Calculated properties

compound & space group & functional & result \\
\hline
Ga2 Ir1 Li2 Nb2 Os1 & P-4m2 & r²SCAN & average volume of lithium atoms by Bader partitioning 3.0 Å3; average volume of niobium atoms by Bader partitioning 15.0 Å3; average volume of osmium atoms by Bader partitioning 24.1 Å3; average volume of iridium atoms by Bader partitioning 24.7 Å3; average volume of gallium atoms by Bader partitioning 15.3 Å3 \\
Al1 Ce2 Ru2 & Cmce & r²SCAN & average volume of cerium atoms by Bader partitioning 20.8 Å3; average volume of ruthenium atoms by Bader partitioning 24.5 Å3; average volume of aluminum atoms by Bader partitioning 11.9 Å3 \\
Au3Sb & Pnma & r²SCAN & average volume of gold atoms by Bader partitioning 20.6 Å3; average volume of antimony atoms by Bader partitioning 21.4 Å3 \\
B2 Cr1 Zr1 & Amm2 & r²SCAN & average volume of zirconium atoms by Bader partitioning 12.5 Å3; average volume of chromium atoms by Bader partitioning 11.4 Å3; average volume of boron atoms by Bader partitioning 9.7 Å3 \\
RbZn(HSeO3)2Br & P2/c & r²SCAN & average volume of rubidium atoms by Bader partitioning 26.6 Å3; average volume of zinc atoms by Bader partitioning 10.5 Å3; average volume of hydrogen atoms by Bader partitioning 1.6 Å3; average volume of selenium atoms by Bader partitioning 16.2 Å3; average volume of bromine atoms by Bader partitioning 39.1 Å3; average volume of oxygen atoms by Bader partitioning 16.2 Å3 \\
H & P63/mmc & r2SCAN+rVV10 & average volume of hydrogen atoms by Bader partitioning 10.7 Å3 \\
Pd4 Sn3 Y1 & Pm & r²SCAN & average volume of yttrium atoms by Bader partitioning 14.9 Å3; average volume of palladium atoms by Bader partitioning 19.9 Å3; average volume of tin atoms by Bader partitioning 20.3 Å3 \\
C12H9ClFNO3 & P-1 & r2SCAN+rVV10 & average volume of carbon atoms by Bader partitioning 8.3 Å3; average volume of hydrogen atoms by Bader partitioning 5.6 Å3; average volume of oxygen atoms by Bader partitioning 17.6 Å3; average volume of nitrogen atoms by Bader partitioning 10.9 Å3; average volume of chlorine atoms by Bader partitioning 28.2 Å3; average volume of fluorine atoms by Bader partitioning 14.6 Å3 \\
C15H10CsNO4 & P2_1 & r2SCAN+rVV10 & average volume of cesium atoms by Bader partitioning 36.3 Å3; average volume of carbon atoms by Bader partitioning 8.9 Å3; average volume of oxygen atoms by Bader partitioning 17.6 Å3; average volume of nitrogen atoms by Bader partitioning 10.7 Å3; average volume of hydrogen atoms by Bader partitioning 5.9 Å3 \\
Cl10 Rb1 Re3 & C2/m & r2SCAN+rVV10 & average volume of rubidium atoms by Bader partitioning 26.8 Å3; average volume of rhenium atoms by Bader partitioning 13.3 Å3; average volume of chlorine atoms by Bader partitioning 28.1 Å3 \\
Mo1 Si1 & P2_13 & r²SCAN & average volume of molybdenum atoms by Bader partitioning 14.7 Å3; average volume of silicon atoms by Bader partitioning 13.9 Å3 \\
Ca2 Mo1 O6 Zn1 & P2_1/c & r²SCAN & average volume of calcium atoms by Bader partitioning 11.3 Å3; average volume of zinc atoms by Bader partitioning 8.5 Å3; average volume of molybdenum atoms by Bader partitioning 8.3 Å3; average volume of oxygen atoms by Bader partitioning 12.7 Å3 \\
CaMgMnCl6 & P42nm & r2SCAN+U & average volume of calcium atoms by Bader partitioning 13.1 Å3; average volume of magnesium atoms by Bader partitioning 5.7 Å3; average volume of manganese atoms by Bader partitioning 11.6 Å3; average volume of chlorine atoms by Bader partitioning 31.4 Å3 \\
Au3 Ca2 Y2 & R-3m & r²SCAN & average volume of calcium atoms by Bader partitioning 14.5 Å3; average volume of yttrium atoms by Bader partitioning 18.8 Å3; average volume of gold atoms by Bader partitioning 38.9 Å3 \\
Au1 Ba1 Ga2 Pd1 & P4/nmm & r²SCAN & average volume of barium atoms by Bader partitioning 25.2 Å3; average volume of palladium atoms by Bader partitioning 22.2 Å3; average volume of gold atoms by Bader partitioning 28.1 Å3; average volume of gallium atoms by Bader partitioning 17.3 Å3 \\
hcp Tm & P6_3/mmc & r²SCAN & average volume of thulium atoms by Bader partitioning 30.2 Å3 \\
NbNi6Zn5 & P2/m & r²SCAN & average volume of niobium atoms by Bader partitioning 12.9 Å3; average volume of nickel atoms by Bader partitioning 12.4 Å3; average volume of zinc atoms by Bader partitioning 11.5 Å3 \\
TiPt14Cu & P4/mmm & r²SCAN & average volume of titanium atoms by Bader partitioning 8.5 Å3; average volume of platinum atoms by Bader partitioning 15.9 Å3; average volume of copper atoms by Bader partitioning 9.9 Å3 \\
Hf1 Ni3 Sc2 & Cmmm & r²SCAN & average volume of scandium atoms by Bader partitioning 11.0 Å3; average volume of hafnium atoms by Bader partitioning 14.0 Å3; average volume of nickel atoms by Bader partitioning 19.5 Å3 \\
Al6 Th1 Y1 & P-6m2 & r²SCAN & average volume of yttrium atoms by Bader partitioning 17.1 Å3; average volume of thorium atoms by Bader partitioning 25.5 Å3; average volume of aluminum atoms by Bader partitioning 20.3 Å3 \\
K2Pt(SeO3)2 & C2/m & r2SCAN+rVV10 & average volume of potassium atoms by Bader partitioning 20.7 Å3; average volume of platinum atoms by Bader partitioning 22.1 Å3; average volume of selenium atoms by Bader partitioning 16.7 Å3; average volume of oxygen atoms by Bader partitioning 15.4 Å3 \\
NbSe2Br2 & P-1 & r2SCAN+rVV10 & average volume of niobium atoms by Bader partitioning 13.2 Å3; average volume of selenium atoms by Bader partitioning 27.0 Å3; average volume of bromine atoms by Bader partitioning 31.5 Å3 \\
Cu2 P1 Pt2 & Ccc2 & r²SCAN & average volume of platinum atoms by Bader partitioning 17.7 Å3; average volume of copper atoms by Bader partitioning 10.9 Å3; average volume of phosphorus atoms by Bader partitioning 11.9 Å3 \\
As2 Ba2 Mg2 O1 & C2/m & r²SCAN & average volume of barium atoms by Bader partitioning 27.2 Å3; average volume of magnesium atoms by Bader partitioning 6.2 Å3; average volume of arsenic atoms by Bader partitioning 41.9 Å3; average volume of oxygen atoms by Bader partitioning 18.8 Å3 \\